Relaxed structures from a DFT study of an As dangling bond (backed by two Ga and one As) near the interface of Al2O3 on As-terminated GaAs(001)

They can include metastable forms and reference structures, such as a clean host or a free molecule. Learned potentials proposed many of the starting structures, and made any amorphous part.

A reaction's end (Al56As56Ga48H4O78), relaxed in r2SCAN:
242
Lattice="11.3358 0 0 0 11.3358 0 -0.0883 -0.3394 31.3893" pbc="T T T"
As 9.632 3.482 0.053
As 3.611 3.559 0.285
As 1.136 6.564 0.275
As 7.535 7.33 0.292
As 6.837 0.274 0.384
As 0.868 0.405 0.372
H 0.072 5.506 0.52
As 10.323 10.035 0.574
H 6.312 1.688 0.71
As 4.875 10.154 0.71
Ga 8.616 5.33 1.377
Ga 11.174 2.537 1.625
Ga 2.691 5.322 1.723
Ga 0.051 8.115 1.807
Ga 5.286 2.905 1.894
Ga 5.904 8.203 1.874
Ga 2.772 11.056 1.865
Ga 8.554 10.997 2.075
As 7.12 4.042 3.028
As 9.864 6.713 3.124
As 4.249 6.77 3.065
As 1.322 3.87 3.165
As 4.176 1.182 3.252
As 9.942 1.19 3.295
As 1.468 9.52 3.25
As 7.16 9.561 3.443
Ga 5.662 5.376 4.53
Ga 8.432 2.594 4.596
Ga 11.282 5.323 4.57
Ga 2.881 8.108 4.629
Ga 0.014 11 4.63
Ga 2.741 2.563 4.671
Ga 8.561 8.074 4.714
Ga 5.642 11.056 4.66
As 7.065 1.144 6.036
As 4.241 3.973 6.003
As 9.869 3.955 6.043
As 1.409 6.711 6.006
As 4.234 9.596 6.04
As 1.395 1.079 6.072
As 7.051 6.719 6.063
As 9.953 9.572 6.055
Ga 5.634 2.547 7.442
Ga 11.288 2.505 7.449
Ga 0.029 8.149 7.447
Ga 8.497 11.014 7.432
Ga 2.821 5.343 7.462
Ga 8.466 5.329 7.493
Ga 5.656 8.187 7.456
Ga 2.82 11 7.482
As 4.246 1.109 8.863
As 9.892 1.085 8.878
As 1.39 3.911 8.862
As 7.048 3.918 8.895
As 4.231 6.777 8.874
As 9.91 6.763 8.859
As 1.408 9.563 8.882
As 7.08 9.601 8.862
Ga 2.814 2.503 10.291
Ga 8.467 2.498 10.303
Ga 11.301 5.328 10.278
Ga 5.65 5.367 10.292
Ga 2.817 8.17 10.318
Ga 8.494 8.171 10.283
Ga 5.675 11.039 10.282
Ga 11.304 10.967 10.281
As 1.396 1.047 11.667
As 7.092 1.081 11.746
As 4.233 3.957 11.691
As 9.846 3.957 11.704
As 1.389 6.719 11.707
As 7.09 6.755 11.72
As 4.247 9.625 11.681
As 9.875 9.574 11.725
Ga 11.254 2.458 13.004
Ga 5.689 2.58 13.095
Ga 11.264 8.096 13.105
Ga 5.687 8.231 13.071
Ga 2.836 11.018 13.131
Ga 2.804 5.323 13.155
Ga 8.45 5.342 13.232
Ga 8.494 10.988 13.206
As 1.358 3.779 14.425
As 1.383 9.505 14.45
As 9.954 1.1 14.534
As 4.261 1.201 14.473
As 4.292 6.824 14.489
As 7.037 9.552 14.61
As 7.036 3.902 14.673
As 9.906 6.739 14.659
Ga 11.226 5.044 15.897
Ga 2.832 8.189 15.91
Ga 0.113 10.984 15.897
Ga 5.661 11.147 15.897
Ga 2.797 2.504 15.98
Ga 5.487 5.321 16.015
Ga 8.532 2.439 16.072
Ga 8.537 8.233 16.119
As 1.917 6.075 16.998
As 3.705 10.208 17.147
As 9.581 10.152 17.141
As 1.853 0.621 17.388
As 3.698 4.354 17.428
As 7.037 1.035 17.536
As 10.128 3.593 17.49
As 7.05 6.691 17.498
H 5.94 2.122 17.706
H 1.432 6.308 18.414
Al 8.697 5.205 18.582
Al 10.034 9.837 19.41
Al 4.241 10.255 19.497
O 9.736 6.105 19.684
Al 6.393 7.387 19.719
O 10.896 8.324 19.953
O 5.064 8.724 20.013
O 5.31 0.281 20.092
O 8.183 4.329 20.145
O 8.403 10.126 20.117
O 2.233 7.486 20.227
O 2.572 10.304 20.169
Al 7.264 0.119 20.292
O 2.726 1.978 20.266
Al 1.476 0.562 20.408
O 5.474 3.24 20.421
O 5.127 6.249 20.446
Al 1.188 9.066 20.387
O 0.06 10.647 20.407
O 8.252 1.594 20.562
Al 4.442 1.786 20.577
O 0.256 1.954 20.603
O 0.353 4.622 20.614
Al 3.94 7.543 20.702
Al 7.241 3.062 20.814
O 2.84 4.676 20.802
Al 1.545 5.903 20.776
O 7.744 7.737 20.788
Al 1.532 3.259 20.935
Al 9.885 4.749 20.916
Al 9.592 7.413 20.912
Al 4.591 4.691 21.134
Al 9.982 1.652 21.283
Al 7.869 9.227 21.861
O 9.691 3.262 22.064
O 9.604 8.895 22.146
O 7.201 10.912 22.119
O 9.734 6.046 22.164
O 1.063 9.046 22.164
O 1.77 0.606 22.28
O 4.403 1.684 22.349
O 3.762 7.704 22.437
Al 10.934 10.114 22.385
O 10.143 0.395 22.495
O 1.321 6.358 22.498
O 7.005 2.894 22.593
O 1.479 3.43 22.879
O 4.845 4.53 22.85
O 4.146 10.231 22.941
Al 3.402 0.376 23.019
Al 2.068 7.901 23.015
O 6.678 8.51 23.162
Al 4.936 8.795 23.266
Al 8.567 3.051 23.417
Al 5.45 2.582 23.456
Al 1.343 1.787 23.567
Al 1.307 5.046 23.689
Al 7.509 0.214 23.753
Al 9.529 5.923 23.887
O 8.636 1.538 24.23
O 11.204 10.319 24.189
O 6.018 0.926 24.388
O 8.485 4.5 24.366
O 8.751 7.379 24.449
Al 10.046 0.399 24.536
O 2.742 1.121 24.493
O -0.036 1.792 24.608
Al 4.596 5.048 24.583
O 11.093 5.352 24.631
O 2.752 5.594 24.581
O 8.652 10.404 24.56
O 2.055 8.471 24.669
Al 6.735 7.652 24.815
O 4.944 3.311 24.947
O 4.921 8.223 24.936
O 6.281 5.92 25.024
Al 9.115 8.876 25.332
Al 0.776 9.507 25.403
Al 7.493 4.877 25.841
Al 3.483 8.996 25.808
Al 5.628 0.355 26.035
O 4.262 10.585 25.951
Al 2.863 0.536 26.18
O 7.568 8.509 26.25
O 10.721 8.737 26.291
Al -0.023 1.97 26.391
Al 2.72 6.02 26.37
O 1.92 10.335 26.389
O 10.304 0.496 26.494
O 4.138 5.027 26.485
Al 10.813 5.101 26.457
O 8.99 5.606 26.607
Al 4.72 3.374 26.725
O 4.45 1.511 26.841
O 1.706 1.858 26.814
O 6.985 0.082 27.003
O 10.608 3.454 26.953
O 6.545 3.817 26.966
O 1.121 5.596 26.951
O 3.151 7.669 26.959
Al 7.711 8.379 27.974
Al 11.097 8.669 28.114
Al 10.316 0.294 28.267
O 3.733 3.143 28.431
Al 8.827 5.637 28.387
O 7.409 6.711 28.472
Al 1.721 2.354 28.556
O 9.393 8.579 28.631
Al 6.919 0.117 28.74
Al 4.428 1.382 28.749
O 11.19 1.76 28.712
Al 6.799 3.552 28.742
O 10.538 5.492 28.686
O 1.022 7.599 28.674
O 0.19 10.326 28.654
Al 2.939 7.692 28.752
O 8.473 4 28.876
Al 1.031 5.721 28.886
O 5.096 -0.263 28.976
O 6.196 1.929 29.035
O 8.809 -0.02 29.114
O 2.645 0.886 29.078
Al 10.533 3.523 29.067
O 1.056 3.882 29.146
O 2.89 5.882 29.058
O 7.077 9.488 29.192
O 4.815 7.762 29.276
O 5.651 4.851 29.399
O 2.917 9.41 29.363
Al 1.738 10.733 29.547
Al 3.892 4.491 29.622
Al 6.095 6.565 29.723
Al 4.733 9.52 29.72
Al 8.754 9.712 29.977

A reaction's end (Al56As56Ga48H4O78), relaxed in r2SCAN:
242
Lattice="11.3358 0 0 0 11.3358 0 -0.0883 -0.3394 31.3893" pbc="T T T"
As 9.462 3.321 0.221
As 7.596 1.514 0.321
As 3.776 3.515 0.263
As 1.05 6.423 0.27
As 7.511 7.213 0.34
As 0.86 0.379 0.381
H 11.331 5.386 0.609
As 10.323 10.02 0.588
As 4.627 9.894 0.757
H 5.617 10.988 1.067
Ga 5.681 2.615 1.588
Ga 8.413 5.243 1.581
Ga 2.737 5.208 1.667
Ga 11.15 2.394 1.763
Ga 0.006 8.048 1.792
Ga 5.86 8.094 1.892
Ga 2.705 10.957 1.906
Ga 8.552 11.204 1.938
As 4.227 1.155 3.117
As 1.322 3.832 3.136
As 4.218 6.682 3.087
As 9.828 6.666 3.127
As 7.02 3.953 3.163
As 1.403 9.439 3.277
As 7.156 9.644 3.273
As 9.965 1.094 3.428
Ga 2.799 2.496 4.584
Ga 8.434 2.559 4.646
Ga 5.61 5.333 4.59
Ga 11.273 5.283 4.565
Ga 2.871 8.058 4.63
Ga 8.518 8.136 4.626
Ga 5.615 11.038 4.584
Ga 0.035 10.912 4.712
As 7.036 1.089 6.03
As 4.204 3.913 6.02
As 1.394 6.669 6.009
As 7.041 6.746 6.019
As 4.239 9.569 6.009
As 1.442 1.055 6.052
As 9.878 3.929 6.059
As 9.915 9.524 6.08
Ga 5.624 2.502 7.441
Ga 11.312 2.469 7.438
Ga 5.648 8.172 7.444
Ga 8.468 10.984 7.44
Ga 2.799 5.298 7.47
Ga 8.457 5.34 7.46
Ga 0.007 8.103 7.451
Ga 2.838 10.97 7.471
As 4.244 1.075 8.876
As 9.891 1.059 8.861
As 1.38 3.877 8.879
As 7.043 3.908 8.864
As 9.897 6.733 8.872
As 4.223 6.75 8.858
As 1.403 9.538 8.861
As 7.063 9.573 8.875
Ga 2.813 2.474 10.298
Ga 8.466 2.487 10.277
Ga 5.644 5.345 10.278
Ga 11.289 5.298 10.286
Ga 2.81 8.146 10.303
Ga 8.483 8.149 10.289
Ga 11.302 10.942 10.268
Ga 5.671 11.014 10.296
As 1.387 1.02 11.668
As 7.095 1.071 11.737
As 4.232 3.938 11.689
As 9.835 3.933 11.707
As 1.383 6.7 11.702
As 7.079 6.73 11.721
As 4.235 9.598 11.682
As 9.872 9.556 11.723
Ga 11.249 2.437 13.003
Ga 5.691 2.564 13.092
Ga 11.262 8.079 13.103
Ga 5.679 8.21 13.071
Ga 2.831 10.994 13.132
Ga 2.8 5.306 13.15
Ga 8.443 5.323 13.233
Ga 8.495 10.978 13.201
As 1.354 3.764 14.422
As 9.951 1.087 14.538
As 4.26 1.184 14.468
As 4.285 6.807 14.493
As 1.377 9.487 14.456
As 7.035 9.539 14.603
As 7.032 3.886 14.679
As 9.903 6.722 14.657
Ga 11.225 5.03 15.898
Ga 2.827 8.173 15.916
Ga 0.11 10.972 15.899
Ga 5.66 11.132 15.896
Ga 2.797 2.49 15.973
Ga 5.483 5.306 16.018
Ga 8.531 2.429 16.077
Ga 8.534 8.221 16.113
As 1.916 6.057 17.007
As 9.576 10.142 17.139
As 3.703 10.198 17.148
As 1.853 0.613 17.388
As 3.697 4.334 17.43
As 7.037 1.022 17.54
As 10.12 3.59 17.499
As 7.044 6.691 17.498
H 5.938 2.108 17.711
H 1.427 6.28 18.426
Al 8.695 5.216 18.583
Al 10.042 9.852 19.408
Al 4.249 10.268 19.495
O 9.738 6.123 19.678
Al 6.401 7.401 19.719
O 10.907 8.34 19.954
O 5.076 8.742 20.017
O 5.315 0.294 20.094
O 8.417 10.147 20.124
O 8.185 4.351 20.154
O 2.246 7.507 20.224
O 2.584 10.324 20.177
Al 7.272 0.138 20.284
O 2.736 1.997 20.271
Al 1.486 0.581 20.408
O 5.481 3.255 20.427
O 5.136 6.264 20.449
Al 1.2 9.084 20.385
O 0.068 10.664 20.407
O 8.257 1.614 20.563
Al 4.451 1.799 20.581
O 0.265 1.972 20.605
O 0.359 4.642 20.614
Al 3.951 7.56 20.704
Al 7.246 3.08 20.821
O 2.847 4.695 20.798
Al 1.553 5.925 20.766
O 7.749 7.757 20.789
Al 1.54 3.28 20.932
Al 9.891 4.77 20.913
Al 9.597 7.433 20.906
Al 4.597 4.707 21.135
Al 9.989 1.671 21.281
Al 7.877 9.249 21.863
O 9.7 3.282 22.062
O 9.611 8.911 22.147
O 7.206 10.934 22.123
O 9.744 6.072 22.16
O 1.074 9.066 22.162
O 1.78 0.629 22.284
O 4.421 1.69 22.355
O 3.774 7.722 22.44
Al 10.941 10.13 22.377
O 10.148 0.411 22.492
O 1.334 6.381 22.491
O 7.012 2.912 22.603
O 1.493 3.457 22.877
O 4.849 4.544 22.852
Al 3.408 0.392 23.023
Al 2.079 7.923 23.013
O 4.142 10.244 22.975
O 6.687 8.535 23.172
Al 4.945 8.811 23.273
Al 8.579 3.075 23.417
Al 5.459 2.595 23.466
Al 1.363 1.815 23.567
Al 1.317 5.073 23.682
Al 7.516 0.234 23.757
Al 9.539 5.964 23.881
O 8.648 1.56 24.229
O 11.211 10.335 24.179
O 6.035 0.94 24.422
O 8.505 4.533 24.355
Al 10.06 0.419 24.514
O 2.759 1.144 24.498
O 8.752 7.41 24.465
O -0.025 1.824 24.592
Al 4.603 5.067 24.582
O 11.106 5.401 24.63
O 2.759 5.613 24.581
O 8.656 10.426 24.57
O 2.062 8.485 24.671
Al 6.74 7.688 24.832
O 4.929 8.253 24.947
O 4.942 3.328 24.951
O 6.285 5.952 25.01
Al 9.117 8.903 25.356
Al 0.784 9.528 25.393
Al 7.509 4.923 25.815
Al 3.487 9.022 25.814
O 4.275 10.603 25.999
Al 5.644 0.37 26.073
Al 2.878 0.563 26.19
O 7.572 8.539 26.284
O 10.736 8.755 26.294
Al -0.007 1.992 26.375
Al 2.727 6.039 26.368
O 1.926 10.364 26.372
O 10.324 0.51 26.454
O 4.149 5.051 26.486
Al 10.826 5.163 26.45
O 8.993 5.65 26.603
Al 4.729 3.396 26.727
O 1.718 1.901 26.799
O 4.462 1.532 26.868
O 10.602 3.494 26.91
O 6.575 3.862 26.932
O 1.136 5.618 26.967
O 3.154 7.686 26.959
O 6.965 0.062 27.081
Al 7.7 8.459 28.023
Al 11.116 8.686 28.116
Al 10.349 0.297 28.217
O 3.684 3.18 28.421
Al 8.83 5.698 28.383
Al 1.767 2.407 28.541
O 7.425 6.772 28.502
O 11.17 1.79 28.642
O 9.41 8.616 28.631
O 0.218 10.347 28.635
Al 6.825 3.616 28.698
O 10.54 5.517 28.654
O 1.035 7.621 28.703
Al 2.963 7.716 28.748
Al 6.953 0.214 28.818
Al 4.432 1.431 28.797
Al 10.502 3.527 28.866
O 8.524 4.021 28.86
Al 1.032 5.744 28.935
O 6.191 2.019 28.961
O 8.862 0.007 29.077
O 2.642 0.907 29.056
O 0.995 3.889 29.142
O 2.899 5.909 29.103
O 5.15 -0.173 29.17
O 5.662 4.886 29.335
O 4.847 7.807 29.262
O 2.944 9.448 29.325
O 7.121 9.548 29.314
Al 1.754 10.757 29.544
Al 3.916 4.507 29.639
Al 6.098 6.584 29.737
Al 4.745 9.555 29.765
Al 8.831 9.774 29.978

A reaction's end (Al56As56Ga48H4O78), relaxed in r2SCAN:
242
Lattice="11.3358 0 0 0 11.3358 0 -0.0883 -0.3394 31.3893" pbc="T T T"
As 9.639 3.467 0.048
As 3.626 3.553 0.26
As 1.137 6.534 0.27
As 7.565 7.314 0.28
As 0.903 0.401 0.385
As 6.518 0.645 0.433
H 0.077 5.475 0.523
As 10.377 10.01 0.538
As 4.867 10.172 0.728
Ga 8.594 5.279 1.399
Ga 11.215 2.529 1.595
Ga 5.41 2.609 1.64
Ga 2.731 5.29 1.691
H 7.317 0.515 1.763
Ga 0.073 8.058 1.824
Ga 5.929 8.195 1.838
Ga 2.788 11.008 1.888
Ga 8.829 10.801 2.261
As 7.076 3.936 2.955
As 4.275 6.754 3.037
As 9.86 6.676 3.122
As 4.163 1.175 3.247
As 1.347 3.863 3.153
As 10.033 1.204 3.337
As 1.472 9.482 3.259
As 7.159 9.533 3.445
Ga 5.68 5.31 4.467
Ga 8.422 2.583 4.568
Ga 11.296 5.295 4.564
Ga 2.906 8.072 4.62
Ga 5.627 11.065 4.646
Ga 2.756 2.546 4.66
Ga 8.576 8.034 4.723
Ga 0.07 10.969 4.672
As 7.079 1.123 6.024
As 9.873 3.928 6.028
As 4.253 3.956 5.989
As 1.423 6.686 5.999
As 7.045 6.672 6.034
As 4.252 9.57 6.029
As 1.429 1.071 6.092
As 9.963 9.549 6.058
Ga 5.646 2.531 7.428
Ga 11.291 2.484 7.447
Ga 0.045 8.125 7.445
Ga 5.669 8.153 7.44
Ga 8.503 10.994 7.429
Ga 2.835 5.319 7.455
Ga 8.477 5.308 7.478
Ga 2.847 10.977 7.487
As 4.267 1.092 8.861
As 9.898 1.065 8.876
As 1.4 3.891 8.856
As 7.058 3.9 8.886
As 9.92 6.741 8.851
As 4.241 6.756 8.869
As 1.421 9.544 8.877
As 7.088 9.574 8.852
Ga 2.825 2.485 10.286
Ga 8.475 2.482 10.298
Ga -0.024 5.309 10.274
Ga 5.66 5.349 10.287
Ga 2.828 8.15 10.315
Ga 8.505 8.152 10.277
Ga -0.021 10.949 10.277
Ga 5.689 11.018 10.278
As 1.405 1.031 11.664
As 7.102 1.065 11.742
As 4.242 3.94 11.688
As 9.855 3.941 11.7
As 1.396 6.703 11.703
As 7.099 6.738 11.716
As 4.256 9.608 11.678
As 9.883 9.557 11.722
Ga 11.263 2.443 13.002
Ga 5.698 2.563 13.092
Ga 11.272 8.081 13.103
Ga 5.696 8.215 13.068
Ga 2.845 11.002 13.128
Ga 2.811 5.308 13.152
Ga 8.46 5.327 13.23
Ga 8.504 10.974 13.205
As 1.364 3.767 14.424
As 1.389 9.491 14.448
As 9.961 1.088 14.534
As 4.268 1.187 14.471
As 4.299 6.811 14.486
As 7.044 9.54 14.608
As 7.043 3.889 14.671
As 9.912 6.727 14.659
Ga 11.232 5.034 15.898
Ga 2.838 8.176 15.909
Ga 0.12 10.972 15.896
Ga 5.666 11.133 15.898
Ga 2.804 2.492 15.976
Ga 5.493 5.31 16.014
Ga 8.539 2.43 16.074
Ga 8.541 8.223 16.119
As 1.926 6.063 16.999
As 9.586 10.143 17.14
As 3.707 10.198 17.149
As 1.858 0.613 17.385
As 3.706 4.339 17.426
As 7.039 1.027 17.537
As 10.126 3.592 17.496
As 7.046 6.69 17.5
H 5.942 2.114 17.703
H 1.448 6.299 18.417
Al 8.694 5.209 18.586
Al 10.03 9.843 19.414
Al 4.232 10.262 19.501
O 9.729 6.113 19.69
Al 6.385 7.394 19.721
O 10.89 8.331 19.962
O 5.058 8.733 20.02
O 5.301 0.29 20.092
O 8.177 4.336 20.148
O 8.399 10.135 20.118
O 2.225 7.495 20.235
O 2.565 10.313 20.178
Al 7.258 0.128 20.286
O 2.714 1.986 20.271
Al 1.467 0.57 20.42
O 5.465 3.248 20.423
O 5.117 6.258 20.45
Al 1.18 9.076 20.397
O 0.052 10.655 20.412
O 8.244 1.603 20.565
Al 4.431 1.794 20.578
O 0.246 1.962 20.61
O 0.343 4.631 20.623
Al 3.932 7.553 20.71
Al 7.232 3.07 20.815
O 2.83 4.684 20.807
Al 1.535 5.913 20.784
O 7.735 7.746 20.791
Al 1.521 3.267 20.943
Al 9.876 4.758 20.924
Al 9.583 7.422 20.917
Al 4.581 4.699 21.133
Al 9.973 1.66 21.29
Al 7.859 9.238 21.863
O 9.682 3.271 22.07
O 7.192 10.922 22.117
O 9.724 6.057 22.172
O 9.594 8.904 22.152
O 1.054 9.058 22.174
O 1.758 0.618 22.292
O 4.39 1.697 22.35
O 3.753 7.717 22.445
Al 10.922 10.122 22.396
O 10.135 0.403 22.503
O 1.311 6.37 22.505
O 6.996 2.907 22.594
O 1.466 3.442 22.89
O 4.836 4.537 22.851
Al 3.391 0.391 23.027
Al 2.058 7.912 23.025
O 4.133 10.245 22.953
O 6.669 8.524 23.166
Al 4.927 8.809 23.271
Al 8.556 3.065 23.421
Al 5.437 2.605 23.452
Al 1.329 1.798 23.581
Al 1.296 5.06 23.699
Al 7.497 0.227 23.75
Al 9.521 5.94 23.896
O 8.623 1.551 24.234
O 11.182 10.321 24.204
O 6.003 0.939 24.382
O 8.477 4.515 24.366
Al 10.03 0.409 24.546
O 2.732 1.135 24.503
O 8.741 7.398 24.459
O -0.049 1.796 24.623
Al 4.588 5.065 24.585
O 11.084 5.371 24.642
O 2.744 5.611 24.584
O 8.635 10.418 24.565
O 2.043 8.485 24.681
Al 6.729 7.671 24.822
O 4.935 3.327 24.948
O 4.914 8.243 24.942
O 6.273 5.939 25.02
Al 9.105 8.894 25.344
Al 0.762 9.517 25.419
Al 7.485 4.897 25.837
Al 3.474 9.01 25.813
Al 5.61 0.369 26.024
O 4.245 10.599 25.965
Al 2.847 0.553 26.192
O 7.558 8.53 26.264
O 10.705 8.751 26.312
Al -0.041 1.981 26.408
Al 2.717 6.038 26.375
O 1.9 10.355 26.401
O 10.278 0.509 26.513
O 4.137 5.049 26.482
Al 10.805 5.124 26.474
O 8.977 5.627 26.605
Al 4.714 3.393 26.724
O 4.446 1.525 26.843
O 1.692 1.88 26.817
O 6.972 0.079 26.984
O 10.594 3.473 26.961
O 6.542 3.837 26.961
O 1.118 5.619 26.955
O 3.148 7.686 26.966
Al 7.692 8.418 27.992
Al 11.079 8.69 28.137
Al 10.297 0.309 28.289
O 3.731 3.166 28.415
Al 8.817 5.667 28.385
O 7.401 6.743 28.473
Al 1.712 2.374 28.561
Al 6.916 0.161 28.71
O 11.179 1.775 28.713
Al 6.797 3.583 28.736
O 10.532 5.525 28.668
O 1.017 7.626 28.689
O 9.37 8.628 28.657
O 0.178 10.347 28.674
Al 4.421 1.414 28.752
Al 2.942 7.713 28.759
O 8.469 4.031 28.882
Al 1.027 5.745 28.891
O 5.109 -0.218 29.023
O 6.207 1.954 29.01
O 8.778 0.01 29.142
O 2.64 0.902 29.063
Al 10.522 3.542 29.061
O 1.041 3.904 29.138
O 2.888 5.901 29.06
O 7.045 9.524 29.223
O 4.819 7.78 29.288
O 5.646 4.87 29.39
O 2.934 9.435 29.358
Al 1.744 10.749 29.542
Al 3.886 4.502 29.623
Al 6.094 6.576 29.727
Al 4.756 9.539 29.732
Al 8.709 9.742 30.017

A reaction's end (Al56As56Ga48H4O78), relaxed in HSE06:
242
Lattice="11.3358 0 0 0 11.3358 0 -0.0883 -0.3394 31.3893" pbc="T T T"
As 3.688 3.545 0.284
As 9.511 3.452 0.313
As 1.035 6.447 0.264
As 7.504 7.304 0.321
As 0.856 0.407 0.385
H 11.322 5.418 0.644
As 10.323 10.065 0.566
As 4.958 10.345 0.737
As 7.687 1.759 0.766
Ga 8.41 5.378 1.626
Ga 5.516 2.744 1.722
Ga 2.74 5.303 1.69
Ga 11.204 2.452 1.807
Ga 0.027 8.098 1.794
Ga 5.775 8.303 1.755
Ga 2.834 10.922 1.777
Ga 8.631 11.136 2.053
As 4.246 6.792 3.049
As 4.183 1.186 3.163
As 1.352 3.903 3.171
As 7.016 4.054 3.193
As 9.848 6.746 3.159
As 1.45 9.514 3.232
As 7.14 9.655 3.302
As 10.009 1.151 3.466
Ga 2.812 2.558 4.631
Ga 11.285 5.342 4.586
Ga 5.607 5.447 4.603
Ga 2.875 8.117 4.612
Ga 5.629 11.099 4.591
Ga 8.437 2.618 4.662
Ga 8.531 8.199 4.664
Ga 0.095 10.959 4.719
As 7.048 1.143 6.044
As 4.221 3.996 6.036
As 1.411 6.731 6.017
As 4.245 9.621 6.011
As 1.457 1.112 6.088
As 9.887 3.983 6.073
As 7.056 6.808 6.052
As 9.948 9.588 6.091
Ga 5.636 2.566 7.45
Ga -0.022 2.517 7.459
Ga 2.808 5.36 7.488
Ga 8.464 5.386 7.482
Ga 0.025 8.156 7.466
Ga 5.651 8.233 7.461
Ga 2.856 11.016 7.489
Ga 8.489 11.04 7.45
As 4.261 1.128 8.887
As 9.9 1.109 8.887
As 1.39 3.928 8.892
As 7.054 3.954 8.887
As 4.233 6.805 8.88
As 9.911 6.781 8.884
As 1.418 9.585 8.881
As 7.078 9.627 8.886
Ga 2.821 2.518 10.309
Ga 8.472 2.53 10.302
Ga 11.298 5.342 10.302
Ga 5.652 5.39 10.295
Ga 2.819 8.192 10.327
Ga 8.492 8.192 10.299
Ga -0.024 10.985 10.285
Ga 5.683 11.064 10.309
As 1.399 1.062 11.684
As 4.241 3.976 11.705
As 9.844 3.976 11.727
As 1.393 6.738 11.721
As 7.092 6.769 11.735
As 4.246 9.645 11.699
As 9.88 9.595 11.737
As 7.104 1.109 11.76
Ga 11.256 2.472 13.018
Ga 5.695 2.598 13.11
Ga 11.264 8.112 13.115
Ga 5.689 8.248 13.078
Ga 2.809 5.34 13.167
Ga 2.838 11.035 13.151
Ga 8.502 11.008 13.22
Ga 8.447 5.357 13.253
As 1.364 3.793 14.44
As 4.265 1.218 14.494
As 4.3 6.838 14.5
As 1.383 9.518 14.467
As 9.96 1.114 14.556
As 7.042 9.567 14.621
As 7.041 3.91 14.699
As 9.908 6.756 14.676
Ga 11.226 5.057 15.907
Ga 2.833 8.195 15.912
Ga 0.112 10.992 15.917
Ga 5.666 11.156 15.912
Ga 2.799 2.518 15.998
Ga 5.489 5.332 16.024
Ga 8.539 2.445 16.097
Ga 8.539 8.249 16.131
As 1.929 6.083 16.997
As 3.694 10.223 17.147
As 9.551 10.196 17.149
As 1.863 0.62 17.406
As 3.694 4.377 17.437
As 10.143 3.598 17.509
As 7.057 6.693 17.505
As 7.039 1.037 17.563
H 5.941 2.121 17.743
H 1.459 6.344 18.41
Al 8.7 5.204 18.581
Al 10.03 9.837 19.408
Al 4.233 10.246 19.493
O 9.735 6.105 19.686
Al 6.388 7.38 19.723
O 10.892 8.325 19.943
O 5.053 8.711 20.004
O 5.302 0.271 20.091
O 8.187 4.325 20.144
O 8.402 10.119 20.119
O 2.229 7.472 20.24
O 2.565 10.288 20.167
Al 7.268 0.117 20.274
O 2.726 1.975 20.266
Al 1.479 0.555 20.4
O 5.477 3.232 20.425
Al 1.183 9.058 20.388
O 0.058 10.639 20.416
O 5.124 6.241 20.46
O 8.258 1.588 20.565
Al 4.441 1.777 20.573
O 0.258 1.946 20.605
O 0.358 4.617 20.621
Al 3.937 7.536 20.705
Al 7.248 3.056 20.807
O 2.842 4.663 20.814
Al 1.552 5.89 20.79
O 7.736 7.735 20.791
Al 1.531 3.249 20.938
Al 9.886 4.747 20.908
Al 9.585 7.414 20.905
Al 4.591 4.679 21.136
Al 9.985 1.648 21.282
Al 7.87 9.228 21.853
O 9.692 3.258 22.059
O 9.602 8.887 22.136
O 7.202 10.906 22.109
O 9.736 6.045 22.156
O 1.057 9.032 22.16
O 1.777 0.602 22.273
O 4.399 1.681 22.343
O 3.767 7.704 22.439
Al 10.931 10.106 22.366
O 10.147 0.389 22.492
O 1.335 6.35 22.508
O 7.007 2.897 22.585
O 1.474 3.423 22.883
O 4.841 4.503 22.855
O 4.138 10.224 22.947
Al 3.405 0.372 23.014
Al 2.073 7.9 23.005
O 6.678 8.513 23.17
Al 4.938 8.795 23.27
Al 5.447 2.595 23.434
Al 8.566 3.045 23.405
Al 1.344 1.776 23.557
Al 7.511 0.208 23.739
Al 1.312 5.037 23.689
Al 9.527 5.921 23.872
O 8.638 1.53 24.216
O 11.198 10.301 24.171
O 6.013 0.919 24.357
O 8.49 4.496 24.354
Al 10.047 0.384 24.505
O 2.739 1.115 24.487
O 8.749 7.369 24.452
O 8.652 10.394 24.545
O -0.029 1.772 24.602
Al 4.595 5.028 24.59
O 11.092 5.357 24.622
O 2.754 5.565 24.593
O 2.057 8.459 24.662
Al 6.734 7.651 24.817
O 4.966 3.298 24.947
O 4.926 8.225 24.939
O 6.275 5.917 25.016
Al 9.114 8.87 25.326
Al 0.773 9.496 25.381
Al 7.493 4.879 25.816
Al 3.475 8.977 25.804
O 4.235 10.576 25.931
Al 5.6 0.34 25.984
Al 2.851 0.515 26.168
O 7.582 8.486 26.264
O 10.728 8.722 26.276
Al -0.013 1.933 26.382
Al 10.816 5.111 26.431
Al 2.72 5.992 26.382
O 1.905 10.321 26.376
O 10.303 0.469 26.463
O 4.139 4.998 26.485
O 8.986 5.585 26.605
Al 4.734 3.351 26.72
O 4.452 1.49 26.83
O 1.708 1.841 26.812
O 6.971 0.013 26.908
O 10.609 3.446 26.896
O 6.568 3.813 26.946
O 1.118 5.573 26.955
O 3.15 7.645 26.954
Al 7.726 8.353 27.991
Al 11.123 8.647 28.093
Al 10.315 0.26 28.227
O 3.719 3.114 28.423
Al 8.817 5.608 28.385
Al 1.782 2.354 28.546
O 7.415 6.688 28.489
Al 6.92 0.032 28.622
O 11.141 1.75 28.645
O 9.425 8.536 28.615
O 0.185 10.308 28.645
Al 4.447 1.337 28.743
Al 6.821 3.522 28.707
O 10.528 5.442 28.659
O 1.024 7.566 28.678
Al 10.516 3.488 28.824
Al 2.953 7.672 28.751
O 8.526 3.928 28.857
Al 1.025 5.697 28.916
O 5.133 -0.303 28.989
O 6.218 1.893 28.951
O 8.806 -0.036 29.069
O 2.653 0.86 29.065
O 1.003 3.836 29.123
O 2.889 5.853 29.068
O 7.151 9.499 29.209
O 4.812 7.764 29.295
O 5.677 4.82 29.366
O 2.885 9.394 29.351
Al 3.918 4.462 29.629
Al 1.726 10.726 29.564
Al 6.085 6.548 29.745
Al 4.662 9.521 29.831
Al 8.827 9.689 29.94
H 7.377 0.868 30.773
